Simulation summary

According to r²SCAN+rVV10 with HSE06 band edges, S on Cl's site in antifluorite K2PtCl6 (Fm-3m) has a zero phonon line (hole capture at charge -1) of 2.73 eV, a relaxation energy (hole capture at charge -1) of 0.54 eV, a mean phonon energy (hole capture at charge -1) of 20 meV, a lower bound on the Huang Rhys factor (hole capture at charge -1) of 26.2, a classical barrier to nonradiative capture (hole capture at charge -1) of 2.24 eV and an emission peak if radiative (hole capture at charge -1) of 2.19 eV. At the r²SCAN with HSE06 band edges level, a Zr-for-Y substitution in YLiKF₅ (P2₁/c, #14) shows a zero phonon line (hole capture at charge 0) of 7.25 eV, a relaxation energy (hole capture at charge 0) of 1.61 eV, a mean phonon energy (hole capture at charge 0) of 55 meV, a lower bound on the Huang Rhys factor (hole capture at charge 0) of 29.3, a classical barrier to nonradiative capture (hole capture at charge 0) of 4.92 eV and an emission peak if radiative (hole capture at charge 0) of 5.63 eV.